vacancy-ordered double perovskite Rb2SnBr6 ((001)-plane biaxial strain: -1.5%) was studied in DFT (r2SCAN) (remark: doubtful), where its hole effective mass mh* harmonically averaged over directions equals 1.097 m_e.
TiMoN2O2 (C2/m, No. 12) ((010)-plane biaxial strain: +1%, cell clamped out of plane) was studied in GLLB-SC (remark: doubtful), where its hole effective mass mh* harmonically averaged over directions equals 2.413 m_e.